r2SCAN ΔSCF on r2SCAN+rVV10 geometries predicts that a surface Al atom (bonded to 3 O and H; 0.4 Å above the adsorbate-free surface's top heavy atom) beside intact adsorbed SiH3Cl on pristine (0001) facet of α-phase Al2O3 (coverage 0.73 per nm²) (remark: its lab check passed, but had no case like this; partly dissociated, with a bond stretched by over 18%; its calibration, in a metal, may not carry over; at best metastable, as a reacted form is lower; a bond of the surface opens) has an Al 2p3/2 binding energy (referenced to the vacuum level of the adsorbate-free surface, calibrated to one measured line) of 79.07 eV.